Relaxed structures from a DFT study of CHOH adsorbed on Al-terminated D023-ZrAl3(110)

They can include metastable forms and reference structures, such as a clean host or a free molecule. Learned potentials proposed many of the starting structures, and made any amorphous part.

A slab (Al66CH2OZr18), relaxed in rev-vdW-DF2 with the first 48 atoms held:
88
Lattice="12.1265 0 0 -0.2084 12.1247 0 0 0 25" pbc="T T F"
Al 6.063 0 6
Al 0.993 1.01 6
Al 8.05 2.021 6
Al 2.979 3.031 6
Al 10.036 4.042 6
Al 4.966 5.052 6
Al -0.104 6.062 6
Al 6.952 7.073 6
Al 1.882 8.083 6
Al 8.938 9.094 6
Al 3.869 10.104 6
Al 10.925 11.114 6
Al 3.529 0.505 7.417
Zr 10.662 1.439 7.417
Zr 5.437 2.602 7.417
Al 0.444 3.537 7.417
Al 7.502 4.546 7.417
Zr 2.508 5.481 7.417
Zr 9.41 6.644 7.417
Al 4.416 7.579 7.417
Al 11.474 8.588 7.417
Zr 6.481 9.523 7.417
Zr 1.256 10.685 7.417
Al 8.389 11.62 7.417
Al 6.063 0 8.834
Al 0.993 1.01 8.834
Al 8.05 2.021 8.834
Al 2.979 3.031 8.834
Al 10.036 4.042 8.834
Al 4.966 5.052 8.834
Al -0.104 6.062 8.834
Al 6.952 7.073 8.834
Al 1.882 8.083 8.834
Al 8.938 9.094 8.834
Al 3.869 10.104 8.834
Al 10.925 11.114 8.834
Zr 3.451 0.581 10.25
Al 10.584 1.516 10.25
Al 5.515 2.525 10.25
Zr 0.522 3.46 10.25
Zr 7.423 4.623 10.25
Al 2.43 5.558 10.25
Al 9.488 6.567 10.25
Zr 4.495 7.502 10.25
Zr 11.396 8.665 10.25
Al 6.403 9.599 10.25
Al 1.334 10.608 10.25
Zr 8.467 11.543 10.25
Al 6.053 0.001 11.579
Al 8.052 2.023 11.583
Al 10.033 4.04 11.582
Al 12.013 6.065 11.578
Al 1.881 8.086 11.644
Al 3.855 10.076 11.611
Al 1.019 1.015 11.729
Al 2.968 3.017 11.716
Al 4.978 5.077 11.716
Al 6.931 7.066 11.715
Al 8.96 9.113 11.72
Al 10.934 11.096 11.724
Zr 10.666 1.446 13.043
Zr 5.455 2.629 13.04
Zr 2.492 5.479 13.04
Zr 9.392 6.633 13.039
Zr 6.485 9.55 13.04
Zr 1.327 10.653 13.152
Al 4.429 7.579 13.336
Al 3.488 0.617 13.405
Al 0.511 3.463 13.389
Al 7.422 4.631 13.435
Al 11.409 8.618 13.375
Al 8.474 11.561 13.384
Al 6.142 0.069 14.222
Al 8.066 2.04 14.23
Al 10.023 4.033 14.231
Al 11.955 6.001 14.224
Al 4.011 10.295 14.299
Al 1.782 7.856 14.383
Al 1.012 1.048 14.542
Al 2.976 3.042 14.542
Al 4.956 5.107 14.543
Al 6.899 7.096 14.545
Al 8.952 9.102 14.536
Al 10.896 11.093 14.522
C 2.05 9.556 15.3
H 1.285 9.942 15.982
O 3.393 9.886 16.02
H 3.734 9.084 16.461

A slab (Al66CH2OZr18), relaxed in rev-vdW-DF2 with the first 48 atoms held:
88
Lattice="12.1265 0 0 -0.2084 12.1247 0 0 0 25" pbc="T T F"
Al 6.063 0 6
Al 0.993 1.01 6
Al 8.05 2.021 6
Al 2.979 3.031 6
Al 10.036 4.042 6
Al 4.966 5.052 6
Al -0.104 6.062 6
Al 6.952 7.073 6
Al 1.882 8.083 6
Al 8.938 9.094 6
Al 3.869 10.104 6
Al 10.925 11.114 6
Al 3.529 0.505 7.417
Zr 10.662 1.439 7.417
Zr 5.437 2.602 7.417
Al 0.444 3.537 7.417
Al 7.502 4.546 7.417
Zr 2.508 5.481 7.417
Zr 9.41 6.644 7.417
Al 4.416 7.579 7.417
Al 11.474 8.588 7.417
Zr 6.481 9.523 7.417
Zr 1.256 10.685 7.417
Al 8.389 11.62 7.417
Al 6.063 0 8.834
Al 0.993 1.01 8.834
Al 8.05 2.021 8.834
Al 2.979 3.031 8.834
Al 10.036 4.042 8.834
Al 4.966 5.052 8.834
Al -0.104 6.062 8.834
Al 6.952 7.073 8.834
Al 1.882 8.083 8.834
Al 8.938 9.094 8.834
Al 3.869 10.104 8.834
Al 10.925 11.114 8.834
Zr 3.451 0.581 10.25
Al 10.584 1.516 10.25
Al 5.515 2.525 10.25
Zr 0.522 3.46 10.25
Zr 7.423 4.623 10.25
Al 2.43 5.558 10.25
Al 9.488 6.567 10.25
Zr 4.495 7.502 10.25
Zr 11.396 8.665 10.25
Al 6.403 9.599 10.25
Al 1.334 10.608 10.25
Zr 8.467 11.543 10.25
Al 6.065 0.005 11.584
Al 8.05 2.023 11.586
Al 10.05 4.037 11.583
Al -0.092 6.06 11.576
Al 1.887 8.079 11.583
Al 3.873 10.099 11.584
Al 0.992 1.01 11.704
Al 4.96 5.058 11.707
Al 6.949 7.07 11.707
Al 8.957 9.11 11.716
Al 10.909 11.095 11.715
Al 2.953 3.017 11.768
Zr 10.642 1.435 13.036
Zr 5.459 2.598 13.035
Zr 9.443 6.633 13.036
Zr 6.481 9.552 13.037
Zr 1.266 10.664 13.037
Zr 2.54 5.462 13.174
Al 3.497 0.515 13.345
Al 0.497 3.44 13.36
Al 7.476 4.598 13.408
Al 4.508 7.534 13.406
Al 11.419 8.647 13.414
Al 8.457 11.557 13.409
Al 6.073 0.012 14.239
Al 8.046 2.02 14.238
Al 10.049 4.033 14.237
Al 12.012 6.053 14.223
Al 1.895 8.094 14.237
Al 3.878 10.097 14.243
Al 0.984 0.986 14.509
Al 6.991 7.104 14.489
Al 8.954 9.104 14.535
Al 10.917 11.099 14.539
Al 2.957 2.851 14.637
Al 5.065 5.091 14.553
C 2.963 4.617 15.489
H 2.174 5.021 16.132
O 4.284 5.004 16.262
H 4.524 4.267 16.855

A slab (Al66CH2OZr18), relaxed in rev-vdW-DF2 with the first 48 atoms held:
88
Lattice="12.1265 0 0 -0.2084 12.1247 0 0 0 25" pbc="T T F"
Al 6.063 0 6
Al 0.993 1.01 6
Al 8.05 2.021 6
Al 2.979 3.031 6
Al 10.036 4.042 6
Al 4.966 5.052 6
Al -0.104 6.062 6
Al 6.952 7.073 6
Al 1.882 8.083 6
Al 8.938 9.094 6
Al 3.869 10.104 6
Al 10.925 11.114 6
Al 3.529 0.505 7.417
Zr 10.662 1.439 7.417
Zr 5.437 2.602 7.417
Al 0.444 3.537 7.417
Al 7.502 4.546 7.417
Zr 2.508 5.481 7.417
Zr 9.41 6.644 7.417
Al 4.416 7.579 7.417
Al 11.474 8.588 7.417
Zr 6.481 9.523 7.417
Zr 1.256 10.685 7.417
Al 8.389 11.62 7.417
Al 6.063 0 8.834
Al 0.993 1.01 8.834
Al 8.05 2.021 8.834
Al 2.979 3.031 8.834
Al 10.036 4.042 8.834
Al 4.966 5.052 8.834
Al -0.104 6.062 8.834
Al 6.952 7.073 8.834
Al 1.882 8.083 8.834
Al 8.938 9.094 8.834
Al 3.869 10.104 8.834
Al 10.925 11.114 8.834
Zr 3.451 0.581 10.25
Al 10.584 1.516 10.25
Al 5.515 2.525 10.25
Zr 0.522 3.46 10.25
Zr 7.423 4.623 10.25
Al 2.43 5.558 10.25
Al 9.488 6.567 10.25
Zr 4.495 7.502 10.25
Zr 11.396 8.665 10.25
Al 6.403 9.599 10.25
Al 1.334 10.608 10.25
Zr 8.467 11.543 10.25
Al 6.065 0.005 11.588
Al 8.045 2.02 11.588
Al 10.04 4.036 11.588
Al -0.085 6.06 11.626
Al 1.884 8.064 11.621
Al 3.875 10.1 11.586
Al 1.009 1.028 11.722
Al 2.949 3.046 11.732
Al 4.95 5.081 11.73
Al 6.934 7.059 11.723
Al 8.961 9.105 11.713
Al 10.914 11.093 11.714
Zr 10.64 1.422 13.039
Zr 9.42 6.63 13.037
Zr 6.501 9.549 13.038
Zr 1.272 10.671 13.035
Zr 5.414 2.628 13.081
Zr 2.48 5.511 13.204
Al 3.481 0.523 13.312
Al 7.474 4.6 13.336
Al 0.478 3.441 13.4
Al 4.512 7.553 13.381
Al 11.437 8.625 13.381
Al 8.462 11.551 13.425
Al 6.08 0.019 14.244
Al 8.033 2.007 14.244
Al 9.988 3.979 14.247
Al 3.935 10.156 14.246
Al 11.843 5.942 14.317
Al 2.015 8.263 14.305
Al 0.986 0.982 14.543
Al 2.953 2.851 14.525
Al 5.107 5.1 14.541
Al 6.969 7.083 14.543
Al 8.971 9.093 14.542
Al 10.929 11.081 14.542
C 1.329 6.652 15.32
O 2.409 5.694 15.646
H 2.009 4.87 16.008
H 0.94 7.103 16.254

A slab (Al66CH2OZr18), relaxed in rev-vdW-DF2 with the first 48 atoms held:
88
Lattice="12.1265 0 0 -0.2084 12.1247 0 0 0 25" pbc="T T F"
Al 6.063 0 6
Al 0.993 1.01 6
Al 8.05 2.021 6
Al 2.979 3.031 6
Al 10.036 4.042 6
Al 4.966 5.052 6
Al -0.104 6.062 6
Al 6.952 7.073 6
Al 1.882 8.083 6
Al 8.938 9.094 6
Al 3.869 10.104 6
Al 10.925 11.114 6
Al 3.529 0.505 7.417
Zr 10.662 1.439 7.417
Zr 5.437 2.602 7.417
Al 0.444 3.537 7.417
Al 7.502 4.546 7.417
Zr 2.508 5.481 7.417
Zr 9.41 6.644 7.417
Al 4.416 7.579 7.417
Al 11.474 8.588 7.417
Zr 6.481 9.523 7.417
Zr 1.256 10.685 7.417
Al 8.389 11.62 7.417
Al 6.063 0 8.834
Al 0.993 1.01 8.834
Al 8.05 2.021 8.834
Al 2.979 3.031 8.834
Al 10.036 4.042 8.834
Al 4.966 5.052 8.834
Al -0.104 6.062 8.834
Al 6.952 7.073 8.834
Al 1.882 8.083 8.834
Al 8.938 9.094 8.834
Al 3.869 10.104 8.834
Al 10.925 11.114 8.834
Zr 3.451 0.581 10.25
Al 10.584 1.516 10.25
Al 5.515 2.525 10.25
Zr 0.522 3.46 10.25
Zr 7.423 4.623 10.25
Al 2.43 5.558 10.25
Al 9.488 6.567 10.25
Zr 4.495 7.502 10.25
Zr 11.396 8.665 10.25
Al 6.403 9.599 10.25
Al 1.334 10.608 10.25
Zr 8.467 11.543 10.25
Al 6.064 0 11.584
Al 8.046 2.025 11.587
Al 10.031 4.046 11.588
Al -0.105 6.062 11.585
Al 1.889 8.076 11.588
Al 3.876 10.097 11.589
Al 1.007 1.019 11.721
Al 2.97 3.019 11.722
Al 8.95 9.101 11.722
Al 10.917 11.101 11.721
Al 4.984 5.074 11.751
Al 6.927 7.051 11.755
Zr 10.647 1.455 13.047
Zr 5.44 2.595 13.048
Zr 2.496 5.479 13.045
Zr 6.484 9.534 13.042
Zr 9.412 6.642 13.053
Zr 1.279 10.663 13.055
Al 4.465 7.532 13.322
Al 3.468 0.557 13.419
Al 0.5 3.469 13.414
Al 7.434 4.612 13.351
Al 11.419 8.649 13.416
Al 8.459 11.566 13.414
Al 6.068 -0.001 14.227
Al 8.04 2.022 14.245
Al 10.033 4.051 14.245
Al 12.019 6.058 14.227
Al 1.886 8.061 14.253
Al 3.894 10.096 14.257
Al 0.997 1.01 14.53
Al 2.955 3.004 14.541
Al 8.966 9.123 14.541
Al 10.926 11.112 14.529
Al 4.908 4.996 14.664
Al 7.006 7.143 14.685
C 5.846 6.181 16.013
H 6.473 5.566 16.693
O 5.017 7.104 16.756
H 4.292 6.607 17.174

A slab (Al66CH2OZr18), relaxed in rev-vdW-DF2 with the first 48 atoms held:
88
Lattice="12.1265 0 0 -0.2084 12.1247 0 0 0 25" pbc="T T F"
Al 6.063 0 6
Al 0.993 1.01 6
Al 8.05 2.021 6
Al 2.979 3.031 6
Al 10.036 4.042 6
Al 4.966 5.052 6
Al -0.104 6.062 6
Al 6.952 7.073 6
Al 1.882 8.083 6
Al 8.938 9.094 6
Al 3.869 10.104 6
Al 10.925 11.114 6
Al 3.529 0.505 7.417
Zr 10.662 1.439 7.417
Zr 5.437 2.602 7.417
Al 0.444 3.537 7.417
Al 7.502 4.546 7.417
Zr 2.508 5.481 7.417
Zr 9.41 6.644 7.417
Al 4.416 7.579 7.417
Al 11.474 8.588 7.417
Zr 6.481 9.523 7.417
Zr 1.256 10.685 7.417
Al 8.389 11.62 7.417
Al 6.063 0 8.834
Al 0.993 1.01 8.834
Al 8.05 2.021 8.834
Al 2.979 3.031 8.834
Al 10.036 4.042 8.834
Al 4.966 5.052 8.834
Al -0.104 6.062 8.834
Al 6.952 7.073 8.834
Al 1.882 8.083 8.834
Al 8.938 9.094 8.834
Al 3.869 10.104 8.834
Al 10.925 11.114 8.834
Zr 3.451 0.581 10.25
Al 10.584 1.516 10.25
Al 5.515 2.525 10.25
Zr 0.522 3.46 10.25
Zr 7.423 4.623 10.25
Al 2.43 5.558 10.25
Al 9.488 6.567 10.25
Zr 4.495 7.502 10.25
Zr 11.396 8.665 10.25
Al 6.403 9.599 10.25
Al 1.334 10.608 10.25
Zr 8.467 11.543 10.25
Al 6.056 0.006 11.591
Al 8.051 2.02 11.585
Al 10.041 4.037 11.586
Al -0.1 6.057 11.586
Al 1.883 8.082 11.585
Al 3.862 10.111 11.591
Al 4.975 5.062 11.722
Al 6.94 7.062 11.72
Al 8.949 9.106 11.72
Al 10.914 11.105 11.722
Al 1.014 1.031 11.754
Al 2.959 3.01 11.754
Zr 10.654 1.441 13.05
Zr 5.448 2.604 13.048
Zr 2.507 5.489 13.05
Zr 9.427 6.626 13.046
Zr 1.254 10.674 13.048
Zr 6.461 9.542 13.052
Al 3.48 0.552 13.294
Al 0.511 3.47 13.336
Al 7.449 4.612 13.414
Al 4.482 7.522 13.417
Al 11.407 8.639 13.414
Al 8.447 11.556 13.417
Al 8.052 2.024 14.23
Al 10.04 4.033 14.245
Al -0.096 6.059 14.245
Al 1.879 8.081 14.23
Al 6.066 0.015 14.254
Al 3.853 10.101 14.254
Al 5 5.08 14.541
Al 6.952 7.071 14.528
Al 8.94 9.094 14.528
Al 10.898 11.08 14.541
Al 0.931 0.943 14.676
Al 3.045 3.095 14.677
C 2.064 1.946 16.03
H 3.453 0.591 16.35
H 1.425 2.571 16.678
O 2.872 1.15 16.902
